First-principles data

Task: estimate the PBEsol result for the (100) facet of tetragonal LaIrPtSi2 in No. 129 (6.3 Å thick film).
Answer: E_vac − EF 4.1 eV

Task: estimate the MACE-MPA-0 (machine-learned potential) result for Y3ScAl2N6 in C2/m.
Answer: transverse elastic wave velocity in the polycrystal 4.258 km s⁻¹ and elastic-constant Debye temperature TD 603.9 K

Q: What does HISS give for the (11-20) facet of trigonal RbGaPH in No. 156 (5.9 Å thick film)?
A: The VBM depth below vacuum is 4.1 eV.

Q: What does HISS give for the (100) facet of orthorhombic SrCuCo2F8 in No. 65 (10.2 Å thick film)?
A: The theoretical band gap is 4.0 eV.

Task: estimate the PET-OMAD-S (machine-learned potential) result for a Ti dopant on a Ta site in tetragonal Ta2Sn in No. 139 (1/18 substitution).
Answer: substitution energy -0.5 eV

Task: estimate the PBEsol result for AuAg2Sn4 in C2/m.
Answer: near-Fermi-level density of states (DOS, window half-width ≈ 0.2 eV) 0.371 states/eV per atom

Q: What does r2SCAN+D3(BJ) give for a free-standing 2D crystal of rhombohedral ThOHCl in No. 166 (1 layer thick)?
A: The theoretical minimum direct band gap is 4.538 eV.

Task: estimate the HSE06 result for the (10-10) surface of EuHgPb in P63mc (17.2 Å film).
Answer: E_vac − EF 4.2 eV

Q: What does HSE06 give for the (100) surface of FeRhNi2 in I4/mmm (5.3 Å film) (remark: doubtful: it includes the strain energy of another functional's geometry)?
A: The surface energy σ is 2.1 J m⁻².

Q: What does r2SCAN give for Al substituting for B in Sc2Rh5GaB2 in P4/mbm (1 in 8)?
A: The near-Fermi-level density of states (DOS, window half-width ≈ 0.4 eV) is 0.292 states/eV per atom.

Task: estimate the r2SCAN result for tetragonal Mg2RhAu in No. 123.
Answer: mean atomic volume 16 Å³ per atom

Task: estimate the LDA result for a neutral As-on-P antisite in Ga4P2AsSb in P-4m2 (32-atom cell).
Answer: theoretical maximum gap around the Fermi energy 0.347 eV and theoretical HOMO-LUMO gap 0.347 eV